Simulation summary

formula; system; theory; remark; result
gas-phase reaction Ru(chd)(CO)2 + Si(OH)(NH2)3 → RuH(OSi(NH2)3)(chd)(CO)2; "second reactant: a molecular model of a silanol on nitride; surface modeled: silicon nitride; chd: 1,3-cyclohexadiene"; PBE0-D3(BJ)//ωB97X-D3(BJ); "not checked against measurements; the new group bends back onto the metal, which a surface may not allow"; enthalpy of reaction at 298 K -36.2 kJ mol⁻¹
the gas-phase reaction vtms → CH3CHCH2 + Si(CH3)2; vtms: vinyltrimethylsilane, SiC5H12; rev-vdW-DF2//PBE0-D3(BJ); not checked against measurements; reaction enthalpy at 298 K 243.6 kJ mol⁻¹
gas-phase reaction HCl + cyclo[OSiH2OSiH2] → HOSiH2OSiH2Cl; "second reactant: a molecular model of a siloxane ring of two Si; surface modeled: silica"; CCSD(T)//ωB97X-D3(BJ); not checked against measurements; enthalpy of reaction at 298 K -118.2 kJ mol⁻¹
the gas-phase reaction CH3Cl → CH3 + Cl; -; optB88-vdW//PBE0-D3(BJ); -; reaction enthalpy at 298 K 346.6 kJ mol⁻¹
the gas-phase abstraction Al(CH3)3 + OH → Al(CH2)(CH3)2 + H2O; -; r2SCAN-D4//ωB97X-D3(BJ); -; enthalpy of reaction at 298 K -84.3 kJ mol⁻¹
insertion reaction TiF4 + SiCl2 → Ti(SiCl2F)F3 in the gas phase; -; r2SCAN-D4//ωB97X-D3(BJ); the same calculation in ωB97M-V missed its lab check on transition metals' reaction enthalpies; enthalpy of reaction at 298 K -87.4 kJ mol⁻¹
gas-phase reaction AsH2(iBu) → AsH + isobutane; -; r2SCAN-D4//PBE0-D3(BJ); not checked against measurements; reaction enthalpy at 298 K 119.6 kJ mol⁻¹
gas-phase conversion of Zn(CH3)2 to Zn(HCOO)(CH3) via protonolysis by HCOOH with release of CH4; -; PBE0-D3(BJ)//ωB97X-D3(BJ); -; enthalpy of reaction at 298 K -117.3 kJ mol⁻¹
gas-phase reaction InEt2(hmds) + HF → InEtF(hmds) + C2H6; hmds: bis(trimethylsilyl)amido; r2SCAN-D4//PBE0-D3(BJ); not checked against measurements; reaction enthalpy at 298 K -116.8 kJ mol⁻¹
gas-phase formation of Ta(CH3)Cl4 and Al(CH3)2Cl from TaCl5 and Al(CH3)3 via ligand exchange; -; ωB97M-V//ωB97X-D3(BJ); not checked against measurements; "enthalpy of reaction at 298 K -47.1 kJ mol⁻¹; ΔG of reaction at 100 °C and 1 bar -53.6 kJ mol⁻¹; ΔG of reaction at 200 °C and 1 bar -55.5 kJ mol⁻¹; ΔG of reaction at 300 °C and 1 bar -57.5 kJ mol⁻¹; ΔG of reaction at 400 °C and 1 bar -59.4 kJ mol⁻¹"
gas-phase reaction B(vinyl)3 → BH(vinyl)2 + C2H2; -; PBE0-D3(BJ); not checked against measurements; "reaction enthalpy at 298 K 211.1 kJ mol⁻¹; ΔS_rxn at 298 K and 1 bar 148 J/(mol K)"
gas-phase reaction Ru(cyclo[CHCHCHCHN])(EtCp) + Si(OH)(NH2)3 → Ru(cyclo[CHCHCHCHN])(OSi(NH2)3) + EtCpH; "second reactant: a molecular model of a silanol on nitride; surface modeled: silicon nitride; EtCpH: 1-ethylcyclopentadiene"; PW6B95-D3(BJ)//ωB97X-D3(BJ); "not checked against measurements; the new group bends back onto the metal, which a surface may not allow"; enthalpy of reaction at 298 K 202.4 kJ mol⁻¹
gas-phase reaction Ti(OEt)4 + NH3 → Ti(NH2)(OEt)3 + EtOH; -; CCSD(T)//PBE0-D3(BJ); not checked against measurements; reaction enthalpy at 298 K 70.6 kJ mol⁻¹
the gas-phase oxidative addition Rh(EtCp) + H2 → RhH2(EtCp); -; ωB97M-V//ωB97X-D3(BJ); this method missed its lab check on transition metals' reaction enthalpies; "enthalpy of reaction at 298 K -115.1 kJ mol⁻¹; ΔG of reaction at 100 °C and 1 bar -64.5 kJ mol⁻¹; ΔG of reaction at 200 °C and 1 bar -50.8 kJ mol⁻¹; ΔG of reaction at 300 °C and 1 bar -36.9 kJ mol⁻¹; ΔG of reaction at 400 °C and 1 bar -23.0 kJ mol⁻¹"
insertion reaction PtCl2(CO)2 + SiH2 → Pt(SiH2Cl)Cl(CO)2 in the gas phase; -; PBE0-D3(BJ)//ωB97X-D3(BJ); the same calculation in ωB97M-V missed its lab check on transition metals' reaction enthalpies; enthalpy of reaction at 298 K -358.0 kJ mol⁻¹
insertion reaction AlH(CH3)2 + SiH2 → Al(SiH3)(CH3)2 in the gas phase; -; r2SCAN-D4//ωB97X-D3(BJ); -; enthalpy of reaction at 298 K -253.3 kJ mol⁻¹
the gas-phase silylation Ru(acac)2(CO)2 + SiH4 → Ru(SiH3)(acac)(CO)2 + Hacac; Hacac: acetylacetone (enol), acac: acetylacetonate; PBE0-D3(BJ)//ωB97X-D3(BJ); not checked against measurements; enthalpy of reaction at 298 K -9.2 kJ mol⁻¹
gas-phase reaction SiBr2I2 → SiBr2 + I2; -; r2SCAN+rVV10//PBE0-D3(BJ); not checked against measurements; reaction enthalpy at 298 K 289.6 kJ mol⁻¹
gas-phase oxidative addition Rh(C2H4)(acac) + Si2H6 → Rh(C2H4)(SiH3)2(acac); acac: acetylacetonate; ωB97M-V//ωB97X-D3(BJ); "this method missed its lab check on transition metals' reaction enthalpies; the bond is only partly broken in the product"; "enthalpy of reaction at 298 K -184.2 kJ mol⁻¹; ΔG of reaction at 100 °C and 1 bar -118.4 kJ mol⁻¹; ΔG of reaction at 200 °C and 1 bar -100.5 kJ mol⁻¹; ΔG of reaction at 300 °C and 1 bar -82.7 kJ mol⁻¹; ΔG of reaction at 400 °C and 1 bar -65.1 kJ mol⁻¹"
the gas-phase reaction SnMe3(OMe) → SnHMe3 + HCHO; -; CCSD(T)//PBE0-D3(BJ); not checked against measurements; reaction enthalpy at 298 K 115.3 kJ mol⁻¹
gas-phase formation of RhI(PF3)2 and AlClI2 from RhCl(PF3)2 and AlI3 via ligand exchange; -; PW6B95-D3(BJ)//ωB97X-D3(BJ); not checked against measurements; enthalpy of reaction at 298 K -44.6 kJ mol⁻¹
gas-phase reaction Mo(CO)6 → Mo(CO)5 + CO; -; optB88-vdW//PBE0-D3(BJ); the same calculation in ωB97M-V missed its lab check; reaction enthalpy at 298 K 166.0 kJ mol⁻¹
gas-phase reaction BMe2(OMe) → BHMe2 + HCHO; -; r2SCAN-D4//PBE0-D3(BJ); not checked against measurements; reaction enthalpy at 298 K 237.2 kJ mol⁻¹
gas-phase reaction cyclo[C(CH(CH3)2)CH2CH2C(CH3)CHCH] → cyclo[C(CH(CH3)2)CHCH2C(CH3)CHCH] + H; -; ωB97M-V//PBE0-D3(BJ); not checked against measurements; reaction enthalpy at 298 K 315.5 kJ mol⁻¹